Calculations on the reaction NbCl5(AsH3)(g) → NbCl4(AsH3)(g) + Cl(g) with r2SCAN-D4//ωB97X-D3(BJ) (remark: not checked against measurements) yield a bond dissociation energy at 0 K of 3.13 eV. With B2GP-PLYP-D3(BJ)//ωB97X-D3(BJ), we obtain for the gas-phase dissociation Mo(PhEt) → Mo + PhEt (PhEt: ethylbenzene) (remark: not checked against measurements) a bond dissociation energy at 0 K of 1.63 eV. Calculations on the reaction SiCl2BrI(g) → SiCl2Br(g) + I(g) with CCSD(T)//ωB97X-D3(BJ) (remark: not checked against measurements) yield a bond dissociation energy at 0 K of 3.01 eV. With PBE0-D3(BJ)//ωB97X-D3(BJ), we obtain for the gas-phase dissociation AlH(OSiMe3) → AlH + OSiMe3 (remark: not checked against measurements) a bond dissociation energy at 0 K of 4.25 eV. Calculations on the gas-phase dissociation ClNO2 → NO2 + Cl with PBE0-D3(BJ)//ωB97X-D3(BJ) (remark: not checked against measurements) yield a bond dissociation energy at 0 K of 1.50 eV. With B2GP-PLYP-D3(BJ)//ωB97X-D3(BJ), we obtain for the gas-phase dissociation EtNH2 → CH3CHNH2 + H (parent molecule: ethylamine) (remark: not checked against measurements) a bond dissociation energy at 0 K of 3.77 eV. Calculations on the gas-phase dissociation GeCl3(dmp) → GeCl3 + dmp (dmp: 3-dimethylaminopropyl) with B2GP-PLYP-D3(BJ)//ωB97X-D3(BJ) (remark: not checked against measurements) yield a bond dissociation energy at 0 K of 3.46 eV. Calculations on the gas-phase dissociation CuH → Cu + H with CCSD(T)//ωB97X-D3(BJ) (remark: not checked against measurements) yield a bond dissociation energy at 0 K of 2.74 eV. With r2SCAN-D4//ωB97X-D3(BJ), we obtain for the gas-phase dissociation Si2 → Si + Si (parent molecule: disilicon) (remark: not checked against measurements) a bond dissociation energy at 0 K of 3.34 eV. Calculations on the gas-phase dissociation Mo(NMe2)3 → Mo(NMe2)2 + NMe2 with r2SCAN-D4//ωB97X-D3(BJ) (remark: not checked against measurements) yield a bond dissociation energy at 0 K of 2.96 eV. With ωB97M-V//ωB97X-D3(BJ), we obtain for the reaction ReH2(g) → ReH(g) + H(g) (remark: not checked against measurements; a ground state's spin is unsure) a bond dissociation energy at 0 K of 2.48 eV. With B2GP-PLYP-D3(BJ)//ωB97X-D3(BJ), we obtain for the gas-phase dissociation CH2Cl2 → CH2Cl + Cl (remark: not checked against measurements) a bond dissociation energy at 0 K of 3.24 eV. Calculations on gas-phase BaO homolysis to Ba and O with r2SCAN-D4//ωB97X-D3(BJ) (remark: not checked against measurements) yield a bond dissociation energy at 0 K of 6.21 eV. Calculations on cleavage of the Ru(C2H4)(CO)–CO bond in gas-phase Ru(C2H4)(CO)2 with r2SCAN-D4//ωB97X-D3(BJ) (remark: not checked against measurements; a ground state's spin is unsure) yield a bond dissociation energy at 0 K of 2.19 eV. With PBE0-D3(BJ)//ωB97X-D3(BJ), we obtain for the gas-phase dissociation Rh(hfac)(CO) → Rh(CO) + hfac (hfac: hexafluoroacetylacetonato) (remark: not checked against measurements) a bond dissociation energy at 0 K of 3.67 eV. Calculations on the gas-phase dissociation YOCl → YO + Cl with ωB97M-V//ωB97X-D3(BJ) (remark: not checked against measurements) yield a bond dissociation energy at 0 K of 4.79 eV.